At the HSE06+D3 level, beta-indium monoselenide (+3.38% shear strain between [11-20] and [1-100]) shows an average nearest-neighbor distance ⟨d_NN⟩ of 2.632 Å, a minimum first-shell coordination distance d_min of In of 2.632 Å and a longest In–neighbour distance in the first coordination sphere of 2.790 Å.
At the SevenNet-l3i5 (machine-learned potential) level, TaSrNO2 (Ima2, #46) (-1.5% biaxial strain in the (001) plane) shows a volume per atom of 13.2 A^3/atom.
At the DFT-r2SCAN level, Bi2Sr2O7 (C2/m, #12) shows a calculated min. direct gap of 1.621 eV.
According to PBEsol+DMFT, Fe2Pd9Bi (I4/mmm) (I4/mmm order with 56% unlike pairs) has a largest long-lived d-shell local moment in the paramagnetic state of 3.021 μ_B and a largest instantaneous d-shell magnetic moment of 3.120 μ_B.
When unstrained AlNi2V (Heusler, Fm-3m) is measured, the band gap is 0 eV (a metal, no gap). According to HISS, AlNi2V (P4/mmm, #123) (+2% biaxial strain in the (001) plane) has a calculated band-gap energy of 0.00 eV.
At the DFT (LDA) level, SnNb2Te6 (C2/m, #12) shows an electronic DOS in a window of about ±0.2 eV centered on the Fermi energy of 0.525 states/eV per atom.
According to DFT-PBEsol, FeNi2Te4 (C2/m) has a formation enthalpy of -0.20 eV per atom.
According to HSEsol, Ba2SbBr (R-3m) has an incompressibility of 23 GPa.
According to DFT-HSE06, W2Ru4IrPt (C2) (Amm2 order) has an electronic DOS in a window of about ±0.4 eV centered on the Fermi energy of 0.321 states/eV per atom.
At the DFT-PBEsol level, Ag3PSe4 (P-43m, #215) shows an electronic DOS in a window of about ±0.2 eV centered on the Fermi energy of 0.191 states/eV per atom, a Voigt–Reuss–Hill shear modulus of 11.21 GPa, a modulus of elasticity (Hill average) of 31.59 GPa, a single-crystal elastic constant C11 of 66.32 GPa, a single-crystal elastic constant C12 of 53.19 GPa and a single-crystal elastic constant C44 of 16.05 GPa.
At the DFT-HSE06 level, Ga2CuSc (Cmcm, #63) shows a formation enthalpy of -0.52 eV per atom.
According to r2SCAN+D3(BJ), C10H6S2 (P-1, #2) has a calculated band-gap energy of 2.53 eV.
At the GW (G0W0 from r2SCAN) level, ordered Cu2ZrTe2.5S0.5 (Cm, #8) (+1.5% biaxial strain in the (001) plane) shows a calculated min. direct gap of 0.879 eV.
According to DFT-HSE06, ZnPb3S4 (P-43m, #215) (on the lattice of Pb3ZnSe4) has a strong-absorption onset (α = 10 μm⁻¹) of 2.538 eV, a R(589 nm) of 22.48 %, an index of refraction n for 589 nm light of 2.804, a 589 nm extinction coefficient of 0.003, an index of refraction n for 193 nm light of 0.909 and a 193 nm extinction coefficient of 1.678.
At the LC-ωPBE level, BiAs7Te12 (Pm) shows a calculated band-gap energy of 2.72 eV.
At the DFT-PBEsol level, La2Hf2O7 (C2/m) (remark: doubtful) shows a hole effective mass (harmonic mean over directions) of 1.686 m_e.